Computed values

Calculations on the reaction Ru(C6H6)* → Ru* + C6H6* on Ru(0001) with harmonic transition-state theory on r²SCAN+rVV10//rev-vdW-DF2 (remark: the same calculation in rev-vdW-DF2 missed its lab check on barriers; DFT didn't follow the whole path) yield a log10(kf/s⁻¹) at 200 °C of 5.3, a log10(kf/s⁻¹) at 300 °C of 6.4, a log10(kf/s⁻¹) at 400 °C of 7.1 and a lg(k_rev/s⁻¹) at 300 °C, site-normalised, unit coverages of 2.0.

Calculations on solid Hf(C5Me5)(BH4)3 (hypothetical molecular crystal, P-1, primitive cell containing 2 f.u., structure prototype: the Zr analog) with r²SCAN-D4//rev-vdW-DF2 (remark: the same calculation in rev-vdW-DF2 missed its lab check on differences between like compounds) yield a ΔE_sub (static, no vibrations) of 87.3 kJ/mol, an enthalpy of sublimation at 298 K, estimated as the static sublimation energy minus 2RT of 82.4 kJ/mol and a D4 contribution to ΔE_sub (static) of 56.1 kJ/mol.

With LC-ωPBE-D3(BJ)/SMD//B3LYP-D4, we obtain for the aqueous reaction CH3C(O)OOH + H16Si10 (SMILES [SiH2]1[SiH]2[SiH2][SiH]3[SiH2][SiH]1[SiH2][SiH]([SiH2]2)[SiH2]3) → CH3COOH + H16OSi10 (SMILES O[Si]12[SiH2][SiH]3[SiH2][SiH]([SiH2][SiH]([SiH2]3)[SiH2]1)[SiH2]2) (non-ionized species at 1 mol·L⁻¹ in pure water, solvent not modeled explicitly) (remark: checked against only a few measurements) a reaction free energy at 25 °C of -399.4 kJ/mol.

Calculations on Au_5 on the (101) face of α-cristobalite SiO2, single silanol number 4.9 OH/nm² (unreacted adsorbed state) with DFT-PBEsol (remark: the same calculation in r2SCAN+rVV10 missed its lab check) yield an energy of the heaped or upright form less the flat-lying form of -0.05 eV.

Calculations on the recoil ejection of NH2 from the surface of β-Si3N4(10-10) surface with 4.5 NH2/nm² and 4.5 NH/nm² (1.32 nm² cell, 0 K, one simulation of a 5.418 eV kick along the outward normal to the whole NH2 unit, which is anchored by 1 N-Si bond and whose N sits 0.52 Å below the top atom) with r²SCAN molecular dynamics yield a maximum displacement magnitude among slab atoms when the NH2 has just cleared the surface of 0.50 Å.

With PBE0-D4//rev-vdW-DF2, we obtain for solid B3N3H3Br3 (SMILES BrB1NB(Br)NB(Br)N1) (molecular solid, space group: Pnma, formula units per primitive cell: 4) (remark: the same calculation in rev-vdW-DF2 missed its lab check on differences between like compounds) a ΔE_sub (static, no vibrations) of 94.7 kJ/mol, a heat of sublimation at 298 K of 91.0 kJ/mol and a D4 contribution to ΔE_sub (static) of 92.0 kJ/mol.

Calculations on a Zn atom (bonded to 4 O; 3.39 Å from the defect) at interstitial H (charge -1; as H on metal; nearest metals Ga at 1.6 Å, Ga at 2.0 Å, Zn at 2.6 Å, Zn at 3.1 Å and In at 3.3 Å) in amorphous In-Ga-Zn oxide (In:Ga:Zn = 2:1:3) with DFT-r2SCAN (remark: such values missed their lab check; a learned potential made the glass; usually not the lowest form at this charge) yield a QCC C_Q for Zn-67 of 16.0 MHz and an EFG asymmetry parameter η of 0.20.

Calculations on a free-standing 0.45 nm diameter [100] nanowire of Cu (space group Fm-3m) (5 atoms per repeat) with DFT-r2SCAN yield a mean bond-length relaxation (d_relaxed − d_ideal)/d_ideal from the ideal cut of -4.6 % and a largest center-to-center distance between atoms across the nanowire of 3.6 Å.